Computed values

formula  symmetry  measured  method  result
Cs₂Pb₂ICl₅  Amm2, No. 38  -  r2SCAN shifted to the HSE06 gap + spin-orbit coupling  refractive index at long wavelengths 2.04; electronic permittivity 4.17; refractive index at 589 nm 2.19; birefringence at long wavelengths 0.209; birefringence at 589 nm 0.293; onset of direct absorption at 1 per μm 1.67 eV
GaAl₃As₄  P4̄3m, No. 215  Al0.75Ga0.25As (alloy, F-43m): refractive index 3.08 (film, at 1310 nm, m-line grating coupling)  r2SCAN shifted to the HSE06 gap  refractive index at long wavelengths 2.92; electronic permittivity 8.52; refractive index at 589 nm 3.28; onset of direct absorption at 1 per μm 2.11 eV; theoretical onset above band gap 0.21 eV; onset of direct absorption at 10 per μm 3.17 eV
ZnNiTiO₄  Imma, No. 74  -  r2SCAN+U shifted to the HSE06 gap  refractive index at long wavelengths 2.16; electronic permittivity 4.65; refractive index at 589 nm 2.24; birefringence at long wavelengths 0.141; birefringence at 589 nm 0.169; Abbe number 19
C₁₆H₁₁BrO₂  P1̄, No. 2  -  r2SCAN+rVV10 shifted to the HSE06 gap  refractive index at long wavelengths 1.87; electronic permittivity 3.48; refractive index at 589 nm 1.94; birefringence at long wavelengths 0.246; birefringence at 589 nm 0.287; Abbe number 16
KCaPS₄  P2₁/m, No. 11  -  r2SCAN+rVV10 shifted to the HSE06 gap  refractive index at long wavelengths 2.07; electronic permittivity 4.29; refractive index at 589 nm 2.14; birefringence at long wavelengths 0.053; birefringence at 589 nm 0.063; Abbe number 23
K₄AmO₄  C2/m, No. 12  -  r2SCAN shifted to the HSE06 gap  refractive index at long wavelengths 1.91; electronic permittivity 3.63; refractive index at 589 nm 1.89; birefringence at long wavelengths 0.216; birefringence at 589 nm 0.161; onset of direct absorption at 1 per μm 1.47 eV
Li₂MgHgF₈  Cmmm, No. 65  -  r2SCAN shifted to the HSE06 gap  refractive index at long wavelengths 2.29; electronic permittivity 5.22; refractive index at 589 nm 3.71; birefringence at long wavelengths 0.195; birefringence at 589 nm 3.673; onset of direct absorption at 1 per μm 1.60 eV
GdZnAsO  P4/nmm, No. 129  -  r2SCAN shifted to the HSE06 gap  refractive index at long wavelengths 3.00; electronic permittivity 9.01; refractive index at 589 nm 3.36; birefringence at long wavelengths 0.161; birefringence at 589 nm 0.296; onset of direct absorption at 1 per μm 2.40 eV
Ba₂PuO₃N  Immm, No. 71  -  r2SCAN shifted to the HSE06 gap  refractive index at long wavelengths 2.21; electronic permittivity 4.89; refractive index at 589 nm 2.30; birefringence at long wavelengths 0.427; birefringence at 589 nm 0.511; Abbe number 17
RbNa2GeF8  P2/m  -  r2SCAN shifted to the HSE06 gap  refractive index at long wavelengths 1.39; electronic permittivity 1.93; refractive index at 589 nm 1.40; birefringence at long wavelengths 0.128; birefringence at 589 nm 0.150; Abbe number 41
Sr₃CrSn₂O₉  C2/m, No. 12  -  r2SCAN+U shifted to the HSE06 gap  refractive index at long wavelengths 2.03; electronic permittivity 4.11; refractive index at 589 nm 2.10; birefringence at long wavelengths 0.115; birefringence at 589 nm 0.168; onset of direct absorption at 1 per μm 2.93 eV
C₂₀H₁₈N₂O₂S₂  P1̄, No. 2  -  r2SCAN+rVV10 shifted to the HSE06 gap  refractive index at long wavelengths 2.04; electronic permittivity 4.16; refractive index at 589 nm 2.34; birefringence at long wavelengths 0.539; birefringence at 589 nm 0.698; onset of direct absorption at 1 per μm 1.97 eV
LiBa2TcN4  P21/m  -  r2SCAN shifted to the HSE06 gap  refractive index at long wavelengths 2.43; electronic permittivity 5.91; refractive index at 589 nm 2.61; birefringence at long wavelengths 0.056; birefringence at 589 nm 0.080; onset of direct absorption at 1 per μm 2.75 eV
Ba3Sc2Bi4  C2/m  -  r2SCAN shifted to the HSE06 gap + spin-orbit coupling  refractive index at long wavelengths 3.53; electronic permittivity 12.4; refractive index at 589 nm 3.30; birefringence at long wavelengths 0.414; birefringence at 589 nm 0.550; onset of direct absorption at 1 per μm 0.81 eV
perovskite FeTiO₃  -  FeTiO3 (ilmenite, R-3): refractive index 2.7 (at 589 nm, in the basal plane)  r2SCAN+U shifted to the HSE06 gap  refractive index at long wavelengths 2.45; electronic permittivity 5.99; refractive index at 589 nm 2.73; birefringence at long wavelengths 0.057; birefringence at 589 nm 0.079; onset of direct absorption at 1 per μm 2.09 eV
Li₂Tl(CO₃)(PO₄)  P2₁/m, No. 11  -  r2SCAN shifted to the HSE06 gap  refractive index at long wavelengths 1.71; electronic permittivity 2.92; refractive index at 589 nm 1.74; birefringence at long wavelengths 0.100; birefringence at 589 nm 0.107; Abbe number 31
Cs4BaCa3F12  Im-3m  -  r2SCAN shifted to the HSE06 gap  refractive index at long wavelengths 1.49; electronic permittivity 2.23; refractive index at 589 nm 1.50; Abbe number 86; onset of direct absorption at 1 per μm 8.66 eV; theoretical onset above band gap 0.07 eV
C3H14FGe2InN2O7  P-1  -  r2SCAN+rVV10 shifted to the HSE06 gap  refractive index at long wavelengths 1.61; electronic permittivity 2.60; refractive index at 589 nm 1.63; birefringence at long wavelengths 0.025; birefringence at 589 nm 0.025; Abbe number 55
NaMg₂GaS₄  I4̄2m, No. 121  -  r2SCAN shifted to the HSE06 gap  refractive index at long wavelengths 2.02; electronic permittivity 4.09; refractive index at 589 nm 2.09; birefringence at long wavelengths 0.002; birefringence at 589 nm 0.006; Abbe number 22
Cs₂MnO₄  Cc, No. 9  -  r2SCAN+U shifted to the HSE06 gap  refractive index at long wavelengths 1.85; electronic permittivity 3.44; refractive index at 589 nm 2.18; birefringence at long wavelengths 0.027; birefringence at 589 nm 0.309; onset of direct absorption at 1 per μm 2.11 eV
CsPuBr2Cl6  P-1  -  r2SCAN+rVV10 shifted to the HSE06 gap  refractive index at long wavelengths 1.99; electronic permittivity 3.96; refractive index at 589 nm 2.11; birefringence at long wavelengths 0.307; birefringence at 589 nm 0.408; onset of direct absorption at 1 per μm 1.91 eV
K₂USn₂S₆  C2/m, No. 12  -  r2SCAN+rVV10 shifted to the HSE06 gap  refractive index at long wavelengths 2.68; electronic permittivity 7.20; refractive index at 589 nm 3.67; birefringence at long wavelengths 0.648; birefringence at 589 nm 2.014; onset of direct absorption at 1 per μm 1.91 eV
CsBi(CO₃)₂  C2/c, No. 15  -  r2SCAN shifted to the HSE06 gap  refractive index at long wavelengths 1.75; electronic permittivity 3.06; refractive index at 589 nm 1.78; birefringence at long wavelengths 0.090; birefringence at 589 nm 0.094; Abbe number 41
Ca₃BiP  P4/mbm, No. 127  -  r2SCAN shifted to the HSE06 gap + spin-orbit coupling  refractive index at long wavelengths 3.22; electronic permittivity 10.4; refractive index at 589 nm 4.02; birefringence at long wavelengths 0.087; birefringence at 589 nm 0.152; onset of direct absorption at 1 per μm 0.92 eV
Ga₂(HPO₃)₃  P6₃/m, No. 176  -  r2SCAN shifted to the HSE06 gap  refractive index at long wavelengths 1.61; electronic permittivity 2.61; refractive index at 589 nm 1.63; birefringence at long wavelengths 0.023; birefringence at 589 nm 0.023; Abbe number 70
CoTcO4Cl  P-1  -  r2SCAN+U+rVV10 shifted to the HSE06 gap  refractive index at long wavelengths 2.20; electronic permittivity 4.84; refractive index at 589 nm 2.34; birefringence at long wavelengths 0.059; birefringence at 589 nm 0.087; onset of direct absorption at 1 per μm 2.66 eV
C₂₂H₁₆CuN₁₀O₆  P1̄, No. 2  -  r2SCAN+rVV10 shifted to the HSE06 gap  refractive index at long wavelengths 1.84; electronic permittivity 3.40; refractive index at 589 nm 1.90; birefringence at long wavelengths 0.461; birefringence at 589 nm 0.526; Abbe number 19
CsHgScBr6  P312  -  r2SCAN+rVV10 shifted to the HSE06 gap  refractive index at long wavelengths 1.86; electronic permittivity 3.46; refractive index at 589 nm 1.93; birefringence at long wavelengths 0.048; birefringence at 589 nm 0.071; Abbe number 15
Sr₄N₂HBr  R3̄m, No. 166  -  r2SCAN shifted to the HSE06 gap  refractive index at long wavelengths 2.15; electronic permittivity 4.60; refractive index at 589 nm 2.29; birefringence at long wavelengths 0.044; birefringence at 589 nm 0.066; Abbe number 9.1
TeSeO  P2₁/m, No. 11  -  r2SCAN+rVV10 shifted to the HSE06 gap  refractive index at long wavelengths 3.14; electronic permittivity 9.88; refractive index at 589 nm 3.71; birefringence at long wavelengths 1.127; birefringence at 589 nm 1.548; onset of direct absorption at 1 per μm 2.18 eV
CsKSnI₄  I4mm, No. 107  -  r2SCAN+rVV10 shifted to the HSE06 gap  refractive index at long wavelengths 2.37; electronic permittivity 5.62; refractive index at 589 nm 2.44; birefringence at long wavelengths 0.451; birefringence at 589 nm 0.362; onset of direct absorption at 1 per μm 1.22 eV
RbAl(NH2)4  P4/n  -  r2SCAN+rVV10 shifted to the HSE06 gap  refractive index at long wavelengths 1.63; electronic permittivity 2.66; refractive index at 589 nm 1.65; birefringence at long wavelengths 0.020; birefringence at 589 nm 0.024; Abbe number 46